Simulation summary

CaY2Pt3 (P4/mmm) was studied in r2SCAN, where its formation energy equals -1.21 eV/atom.

Cu3NbS2Te2 (Cmm2, orthorhombic) was studied in HSE06, where its calculated smallest direct gap equals 2.228 eV.

KF2 (R-3m, rhombohedral) was studied in r2SCAN, where its volume equals 21.0 Å³/atom.

Within PET-OMat-S (machine-learned potential), ordered GaAs0.75Sb0.25 (P3m1, trigonal) is found to have a lowest optical phonon at the zone centre (negative if imaginary) of 35.67 cm⁻¹, a mean lattice thermal conductivity at 300 K of 14.88 W/(m K), a lattice thermal conductivity across the c axis at 300 K of 16.60 W/(m K), a lattice thermal conductivity along the c axis at 300 K of 11.43 W/(m K) and a mean lattice thermal conductivity at 300 K with a single isotope of each element of 15.11 W/(m K).

Within HSE06, Fr2NbSeCl5 (I4mm) is found to have a calculated band gap of 2.78 eV.

Within HSE06+BSE, TlSbF4 (C2, monoclinic) (on the lattice of TlAsF4) is found to have a binding energy of the lowest direct exciton of 0.861 eV, an energy of the lowest bright exciton of 4.007 eV and a refractive index at 589 nm with excitons of 2.009.

YRuIn5 (P4/mmm, tetragonal) was studied in HSE06, where its calculated band gap equals 0.00 eV.

Within PBEsol, InAl3AsSb3 (Cm, monoclinic) (+3% biaxial strain in the (001) plane) is found to have an energy relative to the unstrained cell of 14.20 meV/atom and a mean in-plane stress, positive in tension of 2.571 GPa.

ordered Si0.5Ge0.5 (Imm2, orthorhombic) (-0.8% biaxial strain in the (001) plane) was studied in Tersoff (force field), where its lowest optical phonon at the zone centre (negative if imaginary) equals 183.6 cm⁻¹.

MnFe2Sn (Fm-3m) was studied in HSE06 (remark: not the ground state; doubtful), where its formation energy equals 0.30 eV/atom.

Within r2SCAN, CoNiSn4 (P4/mmm, tetragonal) is found to have a formation energy of -0.06 eV/atom.

Within r²SCAN+D3(BJ), ordered In2Se2.5S0.5 (Cm, monoclinic) (+2.4% uniaxial strain along [010], other dimensions held) (remark: without LO-TO splitting) is found to have a highest zone-center phonon of 287 cm-1.